compound & symmetry & system & theory & remark & most stable charge state at the dislocation core with the Fermi level at mid-gap [e] & lowest-formation-energy charge state in the bulk crystal, EF at midgap [e] & ε(0/-1) − E_VBM in the bulk [eV] & ε(-1/-2) − E_VBM in the bulk [eV] \\
\hline
Si & Fd-3m & Be on Si's site at the Frank partial of interstitial type, Burgers vector 1/3⟨111⟩, line along ⟨110⟩, fault plane (111), core structure: 5/7 ring, with every atom fourfold, one defect per 15.4 Å of line & HSE06 on r2SCAN geometries & not checked against measurements & 0.00 & -2 & 0.12 & 0.40 \\